Calculations on an In-on-Al substitution (InAl) in Al₃Ni₂ (space group P3̄m1, #164) (lowest-energy inequivalent site, rich limits bounded by the elemental phases or spontaneous vacancy formation, competing compounds not considered) with optB86b-vdW on r2SCAN geometries (remark: not checked against measurements) yield a defect formation energy of dissolved In, Ni-rich chemical potentials, bulk In reference of 0.00 eV and a defect formation energy of dissolved In, Al-rich chemical potentials, bulk In reference of 1.03 eV. Calculations on an extra Ti atom in porous organosilicate glass (SiCOH) with two methyl groups to three Si (charge 0 e, most stable site in each amorphous cell, cell-averaged) with PBEsol on r2SCAN geometries (remark: not checked against measurements; the glass is a bond-switching model) yield a solution energy with bulk titanium as the reference state of 2.25 eV and an incorporation energy relative to an isolated Ti atom of -3.57 eV. With optB86b-vdW on r2SCAN geometries, we obtain for interstitial Sn (Snᵢ) in TaB₂ (tantalum diboride) (space group P6/mmm, #191) (remark: not checked against measurements; it pushes an atom of B off its site) an E_sol(Sn) vs. bulk Sn of 13.12 eV. With RPBE on r2SCAN geometries, we obtain for a vanadium-on-Ta substitution in TaN (tantalum nitride) (space group P6̄2m, #189) (lowest-energy inequivalent site, rich limits bounded by the elemental phases or spontaneous vacancy formation, competing compounds not considered) (remark: not checked against measurements; may not be converged with the cell's size) a defect formation energy of dissolved V, Ta-rich chemical potentials, bulk V reference of 0.34 eV and a defect formation energy of dissolved V, N-rich chemical potentials, bulk V reference of -1.62 eV. With optB86b-vdW on r2SCAN geometries, we obtain for Hf on Ti's site in Ti2CN (space group I41/amd) (an ordered alloy) (remark: not checked against measurements) a defect formation energy of dissolved Hf, chemical potentials fixed by bulk Hf and bulk Ti of 0.32 eV. Calculations on a Cr-on-Nb substitution (CrNb) in NbB₂ (niobium diboride) (space group P6/mmm, #191) with PBEsol on r2SCAN geometries (remark: not checked against measurements) yield a defect formation energy of dissolved Cr, chemical potentials fixed by bulk Cr and bulk Nb of 1.54 eV. Calculations on a Ga-on-Ta substitution (GaTa) in TaC (tantalum carbide) (space group Fm3̄m, #225) (chemical potentials bounded by the elemental phases or spontaneous vacancy formation, competing compounds not considered) with optB86b-vdW on r2SCAN geometries (remark: not checked against measurements) yield a defect formation energy of dissolved Ga, Ta-rich chemical potentials, bulk Ga reference of 3.08 eV and a defect formation energy of dissolved Ga, C-rich chemical potentials, bulk Ga reference of 2.49 eV. Calculations on a Ga-on-N substitution (Ga_N) in VN (vanadium nitride) (space group P6̄m2, #187) (chemical potentials bounded by the elemental phases or spontaneous vacancy formation, competing compounds not considered) with PBEsol on r2SCAN geometries (remark: not checked against measurements) yield a defect formation energy of dissolved Ga, V-rich chemical potentials, bulk Ga reference of 6.15 eV and a defect formation energy of dissolved Ga, N-rich chemical potentials, bulk Ga reference of 8.91 eV. Calculations on Fe on N's site in Ta4N5 (space group I4/m) (the lowest of the inequivalent sites, rich limits set by the pure elements or spontaneous vacancies, ignoring other compounds) with optB86b-vdW on r2SCAN geometries (remark: not checked against measurements) yield a defect formation energy of dissolved Fe, Ta-rich chemical potentials, bulk Fe reference of 1.11 eV and a defect formation energy of dissolved Fe, N-rich chemical potentials, bulk Fe reference of 3.16 eV. Calculations on Ti interstitial in a-AlN (charge +2, Fermi level at the gap centre, ⟨lowest-energy site⟩ averaged over the simulation cells) with r2SCAN+rVV10 on r2SCAN geometries (remark: not checked against measurements; a learned potential made the glass) yield a solution energy with bulk titanium as the reference state of 0.26 eV and an incorporation energy relative to an isolated Ti atom of -4.62 eV. With optB86b-vdW on r2SCAN geometries, we obtain for a Zn-on-Ni substitution (ZnNi) in Ni₃Si (trinickel silicide) (space group Pm3̄m, #221) (remark: not checked against measurements) a defect formation energy of dissolved Zn, chemical potentials fixed by bulk Zn and bulk Ni of 0.36 eV. Calculations on Ta on Nb's site in NbN (space group P-6m2) with RPBE on r2SCAN geometries (remark: not checked against measurements) yield a defect formation energy of dissolved Ta, chemical potentials fixed by bulk Ta and bulk Nb of 0.00 eV. With HSE06 on r2SCAN geometries, we obtain for an excess Ir atom dissolved in OSG (SiCOH) with 1 methyl : 3 Si (charge 0 e, most stable site in each amorphous cell, cell-averaged) (remark: not checked against measurements; the glass is a bond-switching model) an incorporation energy relative to an isolated Ir atom of -2.65 eV. Calculations on an Os-on-Si substitution (OsSi) in NbSi₂ (niobium disilicide) (space group P6₂22, #180) (chemical potentials bounded by the elemental phases or spontaneous vacancy formation, competing compounds not considered) with r²SCAN (remark: not checked against measurements) yield a defect formation energy of dissolved Os, Nb-rich chemical potentials, bulk Os reference of 1.54 eV and a defect formation energy of dissolved Os, Si-rich chemical potentials, bulk Os reference of 2.34 eV. With optB86b-vdW on r2SCAN geometries, we obtain for Ru on Al's site in AuAl2 (space group Fm-3m) (remark: not checked against measurements) a defect formation energy of dissolved Ru, chemical potentials fixed by bulk Ru and bulk Al of 2.19 eV. Calculations on one Ne atom in La₂Si₂O₇ (amorphous) (lowest-energy interstitial site of one cell, centre 2.39 Å from the nearest pristine host atom, shortest contact with the host Ne···O 2.57 Å) with r2SCAN on r2SCAN+rVV10 geometries (remark: not checked against measurements; a learned potential made the glass) yield a solution energy E_sol (gas-phase reference, negative = bound) of 0.26 eV. With r2SCAN+rVV10 on rescaled r2SCAN geometries, we obtain for the V_N–Cl complex in AlN₂Ti (space group I4₁/amd, #141) (Cl adjacent to 3 Al, 3 Ti, 2 N (vacancy creation included, Cl from HCl → H₂ release, removed N to the pure element)) (remark: not checked against measurements) a heat of solution without zero-point correction of 6.20 eV and an impurity solution energy after r2SCAN zero-point correction of 6.22 eV. With rev-vdW-DF2 on r2SCAN+rVV10 geometries, we obtain for one N2 molecule in amorphous SiOₓ with x = 1.75 (modelled as Si40O70) (at one cell's lowest site, centred 3.17 Å from the nearest atom of the undisturbed glass, closest contact N to O 3.17 Å) (remark: not checked against measurements; the glass is a bond-switching model) a solution energy E_sol (gas-phase reference, negative = bound) of -0.28 eV. With PBEsol on r2SCAN geometries, we obtain for a Fe-on-Pt substitution (FePt) in PtAl₂ (platinum dialuminide) (space group Fm3̄m, #225) (chemical potentials bounded by the elemental phases or spontaneous vacancy formation, competing compounds not considered) (remark: not checked against measurements) a defect formation energy of dissolved Fe, Pt-rich chemical potentials, bulk Fe reference of 2.59 eV and a defect formation energy of dissolved Fe, Al-rich chemical potentials, bulk Fe reference of -0.01 eV. With DD-PBE0 on r2SCAN geometries, we obtain for Zn interstitial in a-Nb₂O₅ (charge +2, Fermi level at the gap centre, ⟨lowest-energy site⟩ averaged over the simulation cells) (remark: not checked against measurements; a learned potential made the glass) an incorporation energy relative to an isolated Zn atom of -3.95 eV. With PBEsol on r2SCAN geometries, we obtain for a Ge-on-Al substitution (GeAl) in AlNTi₂ (space group P6₃/mmc, #194) (remark: not checked against measurements) a defect formation energy of dissolved Ge, chemical potentials fixed by bulk Ge and bulk Al of -0.36 eV. With RPBE on r2SCAN geometries, we obtain for Sc on Zr's site in ZrSi2 (space group Cmcm) (rich limits set by the pure elements or spontaneous vacancies, ignoring other compounds) (remark: not checked against measurements) a defect formation energy of dissolved Sc, Zr-rich chemical potentials, bulk Sc reference of -0.04 eV and a defect formation energy of dissolved Sc, Si-rich chemical potentials, bulk Sc reference of -1.70 eV. With PBEsol on r2SCAN geometries, we obtain for an Y-on-Ir substitution (YIr) in AlIr (space group Pm3̄m, #221) (remark: not checked against measurements; may not be converged with the cell's size) a defect formation energy of dissolved Y, chemical potentials fixed by bulk Y and bulk Ir of 3.35 eV. With RPBE on r2SCAN geometries, we obtain for Sb interstitial in a-Ti₃₅Al₁₅N₅₀ (relaxed from the largest voids, site-averaged) (remark: not checked against measurements; a learned potential made the glass) a solution energy with bulk antimony as the reference state of 1.71 eV. Calculations on substitutional Re (ReW) in W (tungsten) (space group Pm3̄n, #223) (energetically preferred site among the inequivalent ones) with optB86b-vdW on r2SCAN geometries (remark: not checked against measurements) yield an E_sol(Re) vs. bulk Re of -0.23 eV. Calculations on one H2 molecule in HfAl₂O₅ (amorphous) (lowest-energy interstitial site of one cell, centre 1.88 Å from the nearest pristine host atom, shortest contact with the host H···O 2.10 Å) with r2SCAN+rVV10 (remark: not checked against measurements; a learned potential made the glass; for the intact gas, which may also react with the glass) yield a solution energy E_sol (gas-phase reference, negative = bound) of 0.54 eV and a zero-point correction to the dissolution energy of 0.18 eV. With PBEsol on r2SCAN geometries, we obtain for an extra Ag atom in amorphous La2O3 (charge +1, Fermi level at mid-gap, mean over cells' lowest sites) (remark: not checked against measurements; a learned potential made the glass; the glass settled further in some cells) a solution energy with bulk silver as the reference state of 0.92 eV and an incorporation energy relative to an isolated Ag atom of -2.17 eV. With RPBE on r2SCAN geometries, we obtain for interstitial Pt (Ptᵢ) in RuSi (ruthenium monosilicide) (space group Pm3̄m, #221) (remark: not checked against measurements; it pushes an atom of Si off its site) an E_sol(Pt) vs. bulk Pt of 7.07 eV. With PBEsol on r2SCAN geometries, we obtain for a Sb-on-Al substitution (SbAl) in RuAl (ruthenium aluminide) (space group Pm3̄m, #221) (remark: not checked against measurements) a defect formation energy of dissolved Sb, chemical potentials fixed by bulk Sb and bulk Al of 0.84 eV. With PBEsol on r2SCAN geometries, we obtain for an extra Ba atom in porous organosilicate glass (SiCOH) with two methyl groups to three Si (charge +2, Fermi level at the gap centre, ⟨lowest-energy site⟩ averaged over the simulation cells) (remark: not checked against measurements; the glass is a bond-switching model) a solution energy with bulk barium as the reference state of -1.24 eV and an incorporation energy relative to an isolated Ba atom of -3.36 eV. Calculations on a Pd-on-C substitution (PdC) in AlCTi₂ (space group P6₃/mmc, #194) with optB86b-vdW on r2SCAN geometries (remark: not checked against measurements) yield a solution energy of Pd relative to bulk Pd and diamond of 5.70 eV. Calculations on a La-on-Al substitution (LaAl) in NiAl (nickel monoaluminide) (space group Pm3̄m, #221) (chemical potentials bounded by the elemental phases or spontaneous vacancy formation, competing compounds not considered) with r²SCAN (remark: not checked against measurements) yield a defect formation energy of dissolved La, Ni-rich chemical potentials, bulk La reference of 2.86 eV and a defect formation energy of dissolved La, Al-rich chemical potentials, bulk La reference of 3.92 eV.